rev-vdW-DF2 predicts that adsorbed Ru(acac)2(CO)2 → adsorbed Ru(acac)(CO)2 + adsorbed acac on Ru(10-15) pre-covered by H at 8.9 nm⁻² (1.69 nm² cell, acac: acetylacetonate) (remark: the barrier may be too high, as the path starts above the reactants' lowest state; DFT didn't follow the whole path) has a d(Ru–O) at the transition state for the bond being cleaved of 2.43 Å, a ν_imag of the transition state (magnitude, slab frozen) of 79 cm⁻¹, a net Bader charge of the adsorbate at the transition state of -1.16 e and a zero-point energy correction to the forward activation energy of -0.09 eV.